First-principles data

[RPBE on r2SCAN+rVV10 geometries] one Cu atom on a substrate-free 1T-SnS2 single layer with an isolated S vacancy in the upper atomic plane of S (remark: not checked against measurements): energy barrier for penetration through the sheet from above, measured from the landing site = 1.41 eV, crossing barrier from the lower face to the upper face, with the landed adatom as initial state = 1.99 eV
[r2SCAN+rVV10] one Sc atom on free-standing graphene with a divacancy whose 4 rim atoms each carry one H (remark: not checked against measurements; leaving the opening costs more): out-of-plane migration barrier through the layer from the landing site = 0.74 eV, E_b for penetration through the sheet, from the most stable site = 0.93 eV
[r2SCAN+rVV10] single Mn atom on free-standing monolayer 1H-WS2 with a V_WS6 vacancy complex (one W and its six S neighbours missing) (remark: not checked against measurements; the empty opening is metastable; the atom falls into the opening, which then holds it; leaving the opening costs more): out-of-plane migration barrier through the layer from the landing site = 0.00 eV
[rev-vdW-DF2 on r2SCAN+rVV10 geometries] one Na adatom on unsupported graphene with one missing C atom, under 2% biaxial tension (remark: not checked against measurements; the saddle is unconfirmed; assumes that the spin changes freely): out-of-plane migration barrier through the layer from the landing site = 4.89 eV
[RPBE on r2SCAN+rVV10 geometries] one Hf atom on free-standing monolayer 1H-WSe2 with two Se vacancies, one in each face and as close as they can be (remark: not checked against measurements; leaving the opening costs more): out-of-plane migration barrier through the layer from the landing site = 3.28 eV
[rev-vdW-DF2 on r2SCAN+rVV10 geometries] one Ni atom on an unsupported 1H-MoS2 monolayer in which a single Mo is replaced with Re (remark: not checked against measurements): out-of-plane migration barrier through the layer from the landing site = 2.98 eV
[HSE06+rVV10 on r2SCAN+rVV10 geometries] lone V atom on a one-layer-thick, defect-free h-BN membrane without a substrate (remark: not checked against measurements; assumes that the spin changes freely): out-of-plane migration barrier through the layer from the landing site = 5.50 eV
[rev-vdW-DF2 on r2SCAN+rVV10 geometries] one Co atom on free-standing graphene with a four-atom hole (one C and its three neighbours) whose 6 rim atoms each carry one H (remark: not checked against measurements; leaving the opening costs more): out-of-plane migration barrier through the layer from the landing site = 0.72 eV
[r2SCAN+rVV10] one Sb atom on free-standing monolayer 1H-MoSe2 with two Se vacancies, one in each face and as close as they can be (remark: not checked against measurements; leaving the opening costs more): out-of-plane migration barrier through the layer from the landing site = 2.10 eV
[r2SCAN+rVV10] isolated Ni atom on suspended single-layer h-BN containing a V_B, strained 2% biaxially in tension (remark: not checked against measurements; leaving the opening costs more): out-of-plane migration barrier through the layer from the landing site = 0.74 eV
[HSE06+rVV10 on r2SCAN+rVV10 geometries] one Al atom on free-standing monolayer h-BN with a six-atom hole (one ring) whose 6 rim atoms each carry one H (remark: not checked against measurements): out-of-plane migration barrier through the layer from the landing site = 1.09 eV
[rev-vdW-DF2] Ca/1H-TaS2 monolayer with one upper-face S monovacancy (one Ca atom, no substrate) (remark: not checked against measurements): energy barrier for penetration through the sheet from above, measured from the landing site = 4.27 eV, crossing barrier from the lower face to the upper face, with the landed adatom as initial state = 4.27 eV